{"formula": "Pd2P (110)", "sg": "Cmc2_1", "case": "7.9 Å film", "xc": "HSE06 hybrid DFT", "remark": "doubtful: it includes the strain energy of another functional's geometry", "surface energy per unit area [J m-2]": 1.1}
{"formula": "InNi5 (100)", "sg": "Cmmm", "case": "5.5 Å film", "xc": "r2SCAN meta-GGA", "remark": "doubtful", "surface energy per unit area [J m-2]": 2.0}
{"formula": "PdGdSb2 (100)", "sg": "P4/nmm", "case": "8.8 Å film", "xc": "DFT (PBEsol)", "surface energy per unit area [J m-2]": 1.0}
{"formula": "Bi2Hg (10-10)", "sg": "P-3m1", "case": "7.8 Å film", "xc": "HSE06 hybrid DFT", "remark": "doubtful: it includes the strain energy of another functional's geometry", "surface energy per unit area [J m-2]": 0.4}